Simulation summary

[r2SCAN meta-GGA] CuF4Li (#12): electron DOS effective mass = 4.3 m_0, NC (300 K) = 2.2e+20 per cm³, effective mass (holes) = 3.9 m_0, DOS effective mass m*_DOS (holes) = 11 m_0, effective density of states for holes at T = 300 K = 8.6e+20 per cm³, energy separation between the two highest valence bands = 0.51 eV
[r2SCAN+rVV10] C9H16O3 (P21): electron DOS effective mass = 5.2 m_0, NC (300 K) = 3e+20 per cm³, splitting between the lowest and second-lowest conduction bands = 0.05 eV, effective mass (holes) = 19 m_0, DOS effective mass m*_DOS (holes) = 17 m_0, effective density of states for holes at T = 300 K = 1.7e+21 per cm³
[r2SCAN+rVV10] Br6HgNpRb2 (#148): electron DOS effective mass = 12 m_0, NC (300 K) = 1e+21 per cm³, energy separation to the next conduction band of the same spin = 0.00 eV, effective mass (holes) = 2.2 m_0, DOS effective mass m*_DOS (holes) = 2.1 m_0, effective density of states for holes at T = 300 K = 7.6e+19 per cm³
[r2SCAN meta-GGA] La3MnO6S3W (#176): electron DOS effective mass = 12 m_0, NC (300 K) = 1.1e+21 per cm³, energy separation to the next conduction band of the same spin = 0.01 eV, effective mass (holes) = 15 m_0, DOS effective mass m*_DOS (holes) = 9.4 m_0, effective density of states for holes at T = 300 K = 7.2e+20 per cm³
[r2SCAN+rVV10] Cs2LiInAs2 (Ibam): electron DOS effective mass = 0.68 m_0, NC (300 K) = 1.4e+19 per cm³, splitting between the lowest and second-lowest conduction bands = 0.17 eV, effective mass (holes) = 0.82 m_0, DOS effective mass m*_DOS (holes) = 1.0 m_0, effective density of states for holes at T = 300 K = 2.5e+19 per cm³
[r2SCAN+rVV10] KGaBr4 (R3c): electron DOS effective mass = 0.58 m_0, NC (300 K) = 1.1e+19 per cm³, splitting between the lowest and second-lowest conduction bands = 0.34 eV, effective mass (holes) = 11 m_0, DOS effective mass m*_DOS (holes) = 8.1 m_0, effective density of states for holes at T = 300 K = 5.8e+20 per cm³
[r2SCAN+rVV10] Cl8MgRb3Tl3 (#166): electron DOS effective mass = 2.8 m_0, NC (300 K) = 1.2e+20 per cm³, splitting between the lowest and second-lowest conduction bands = 0.27 eV, effective mass (holes) = 1.7 m_0, DOS effective mass m*_DOS (holes) = 5.7 m_0, effective density of states for holes at T = 300 K = 3.4e+20 per cm³
[r2SCAN+rVV10] Bi2CuScSe5 (#36): electron DOS effective mass = 0.27 m_0, NC (300 K) = 3.4e+18 per cm³, splitting between the lowest and second-lowest conduction bands = 0.43 eV, effective mass (holes) = 0.96 m_0, DOS effective mass m*_DOS (holes) = 1.6 m_0, effective density of states for holes at T = 300 K = 4.9e+19 per cm³
[r2SCAN+rVV10] C6H3N2SBr (#2): electron DOS effective mass = 7.4 m_0, NC (300 K) = 5e+20 per cm³, splitting between the lowest and second-lowest conduction bands = 0.05 eV, effective mass (holes) = 4.5 m_0, DOS effective mass m*_DOS (holes) = 5.1 m_0, effective density of states for holes at T = 300 K = 2.9e+20 per cm³
[r2SCAN meta-GGA] F6GaIn2Na (#225): electron DOS effective mass = 1.2 m_0, NC (300 K) = 3.1e+19 per cm³, splitting between the lowest and second-lowest conduction bands = 1.11 eV, effective mass (holes) = 2.0 m_0, DOS effective mass m*_DOS (holes) = 4.8 m_0, effective density of states for holes at T = 300 K = 2.7e+20 per cm³
[r2SCAN meta-GGA] KLiP2Si (#12): electron DOS effective mass = 1.0 m_0, NC (300 K) = 2.6e+19 per cm³, splitting between the lowest and second-lowest conduction bands = 0.51 eV, effective mass (holes) = 0.70 m_0, DOS effective mass m*_DOS (holes) = 1.9 m_0, effective density of states for holes at T = 300 K = 6.4e+19 per cm³
[r2SCAN meta-GGA] Cs2KTlF6 (Fm-3m): electron DOS effective mass = 0.84 m_0, NC (300 K) = 1.9e+19 per cm³, splitting between the lowest and second-lowest conduction bands = 3.71 eV, effective mass (holes) = 3.7 m_0, DOS effective mass m*_DOS (holes) = 20 m_0, effective density of states for holes at T = 300 K = 2.2e+21 per cm³
[r2SCAN meta-GGA] As2O4Sn (#14): electron DOS effective mass = 1.7 m_0, NC (300 K) = 5.5e+19 per cm³, splitting between the lowest and second-lowest conduction bands = 0.00 eV, effective mass (holes) = 1.1 m_0, DOS effective mass m*_DOS (holes) = 2.8 m_0, effective density of states for holes at T = 300 K = 1.2e+20 per cm³
[r2SCAN meta-GGA] N3ReYb (#15): electron DOS effective mass = 3.1 m_0, NC (300 K) = 1.4e+20 per cm³, splitting between the lowest and second-lowest conduction bands = 0.00 eV, effective mass (holes) = 14 m_0, DOS effective mass m*_DOS (holes) = 7.7 m_0, effective density of states for holes at T = 300 K = 5.3e+20 per cm³
[r2SCAN meta-GGA] Cr3Na3Se8Ti (#166): electron DOS effective mass = 3.0 m_0, NC (300 K) = 1.3e+20 per cm³, energy separation to the next conduction band of the same spin = 0.00 eV, energy separation to the opposite-spin conduction band minimum = 0.15 eV, effective mass (holes) = 0.94 m_0, DOS effective mass m*_DOS (holes) = 1.5 m_0
[r2SCAN meta-GGA] Cu2EuS4Si (#121): electron DOS effective mass = 0.32 m_0, NC (300 K) = 4.6e+18 per cm³, energy separation to the next conduction band of the same spin = 1.11 eV, energy separation to the opposite-spin conduction band minimum = 0.15 eV, VB1–VB2 splitting in the spin channel of the VBM = 0.00 eV, energy separation between the spin-up and spin-down valence-band maxima = 0.72 eV
[r2SCAN+rVV10] Br6CsCuTc (#149): electron DOS effective mass = 8.6 m_0, NC (300 K) = 6.3e+20 per cm³, energy separation to the next conduction band of the same spin = 0.04 eV, effective mass (holes) = 49 m_0, DOS effective mass m*_DOS (holes) = 17 m_0, effective density of states for holes at T = 300 K = 1.7e+21 per cm³
[r2SCAN meta-GGA] CuF6Nb (#225): electron DOS effective mass = 17 m_0, NC (300 K) = 1.8e+21 per cm³, splitting between the lowest and second-lowest conduction bands = 0.00 eV, effective mass (holes) = 4.8 m_0, DOS effective mass m*_DOS (holes) = 27 m_0, effective density of states for holes at T = 300 K = 3.4e+21 per cm³
[r2SCAN+rVV10] K3Nd2TmSe6 (C2/m): electron DOS effective mass = 1.4 m_0, NC (300 K) = 4e+19 per cm³, splitting between the lowest and second-lowest conduction bands = 0.28 eV, effective mass (holes) = 0.73 m_0, DOS effective mass m*_DOS (holes) = 1.3 m_0, effective density of states for holes at T = 300 K = 3.9e+19 per cm³
[r2SCAN meta-GGA] BiCdHSr (#129): electron DOS effective mass = 0.30 m_0, NC (300 K) = 4.2e+18 per cm³, splitting between the lowest and second-lowest conduction bands = 0.00 eV, effective mass (holes) = 0.60 m_0, DOS effective mass m*_DOS (holes) = 1.9 m_0, effective density of states for holes at T = 300 K = 6.5e+19 per cm³
[r2SCAN meta-GGA] Cd3O4Zn (#65): electron DOS effective mass = 0.17 m_0, NC (300 K) = 1.8e+18 per cm³, splitting between the lowest and second-lowest conduction bands = 4.37 eV, effective mass (holes) = 0.87 m_0, DOS effective mass m*_DOS (holes) = 2.0 m_0, effective density of states for holes at T = 300 K = 6.8e+19 per cm³
[r2SCAN meta-GGA] CsN4ReTh (#11): electron DOS effective mass = 1.5 m_0, NC (300 K) = 4.5e+19 per cm³, splitting between the lowest and second-lowest conduction bands = 0.30 eV, effective mass (holes) = 4.9 m_0, DOS effective mass m*_DOS (holes) = 7.3 m_0, effective density of states for holes at T = 300 K = 4.9e+20 per cm³
[r2SCAN meta-GGA] HgRh2S4 (#227): electron DOS effective mass = 1.1 m_0, NC (300 K) = 3.1e+19 per cm³, splitting between the lowest and second-lowest conduction bands = 0.07 eV, effective mass (holes) = 1.8 m_0, DOS effective mass m*_DOS (holes) = 8.5 m_0, effective density of states for holes at T = 300 K = 6.2e+20 per cm³
[r2SCAN meta-GGA] Y3InS6 (Pnnm): electron DOS effective mass = 0.70 m_0, NC (300 K) = 1.5e+19 per cm³, splitting between the lowest and second-lowest conduction bands = 0.00 eV, effective mass (holes) = 1.4 m_0, DOS effective mass m*_DOS (holes) = 1.5 m_0, effective density of states for holes at T = 300 K = 4.7e+19 per cm³
[r2SCAN+rVV10] AuCeKS3 (#63): electron DOS effective mass = 31 m_0, NC (300 K) = 4.4e+21 per cm³, splitting between the lowest and second-lowest conduction bands = 0.00 eV, effective mass (holes) = 1.8 m_0, DOS effective mass m*_DOS (holes) = 3.6 m_0, effective density of states for holes at T = 300 K = 1.7e+20 per cm³
[r2SCAN meta-GGA] Cs2Ru(NO)Cl5·2H2O (P21/c): electron DOS effective mass = 19 m_0, NC (300 K) = 2e+21 per cm³, splitting between the lowest and second-lowest conduction bands = 0.00 eV, effective mass (holes) = 36 m_0, DOS effective mass m*_DOS (holes) = 17 m_0, effective density of states for holes at T = 300 K = 1.8e+21 per cm³
[r2SCAN+rVV10] CdHg3S4 (#121): electron DOS effective mass = 0.034 m_0, NC (300 K) = 1.6e+17 per cm³, splitting between the lowest and second-lowest conduction bands = 3.28 eV, effective mass (holes) = 0.76 m_0, DOS effective mass m*_DOS (holes) = 1.9 m_0, effective density of states for holes at T = 300 K = 6.5e+19 per cm³
[r2SCAN+rVV10] C5H5CdCl3N4 (#14): electron DOS effective mass = 4.4 m_0, NC (300 K) = 2.3e+20 per cm³, splitting between the lowest and second-lowest conduction bands = 0.00 eV, effective mass (holes) = 6.9 m_0, DOS effective mass m*_DOS (holes) = 6.2 m_0, effective density of states for holes at T = 300 K = 3.8e+20 per cm³
[r2SCAN+rVV10] AlGeTe3 (P-31m): electron DOS effective mass = 0.74 m_0, NC (300 K) = 1.6e+19 per cm³, splitting between the lowest and second-lowest conduction bands = 0.05 eV, effective mass (holes) = 0.52 m_0, DOS effective mass m*_DOS (holes) = 4.6 m_0, effective density of states for holes at T = 300 K = 2.5e+20 per cm³
[r2SCAN meta-GGA] LiNa2NpS4 (#10): electron DOS effective mass = 7.5 m_0, NC (300 K) = 5.1e+20 per cm³, energy separation to the next conduction band of the same spin = 0.01 eV, effective mass (holes) = 6.7 m_0, DOS effective mass m*_DOS (holes) = 10 m_0, effective density of states for holes at T = 300 K = 8.1e+20 per cm³
[r2SCAN+U+rVV10] Fe2I8LiRb (#147): electron DOS effective mass = 11 m_0, NC (300 K) = 8.7e+20 per cm³, energy separation to the next conduction band of the same spin = 0.00 eV, effective mass (holes) = 3.1 m_0, DOS effective mass m*_DOS (holes) = 4.3 m_0, effective density of states for holes at T = 300 K = 2.2e+20 per cm³
[r2SCAN meta-GGA] Cs2Rb2P2O7 (C2/m): electron DOS effective mass = 0.45 m_0, NC (300 K) = 7.6e+18 per cm³, splitting between the lowest and second-lowest conduction bands = 0.87 eV, effective mass (holes) = 7.3 m_0, DOS effective mass m*_DOS (holes) = 8.6 m_0, effective density of states for holes at T = 300 K = 6.3e+20 per cm³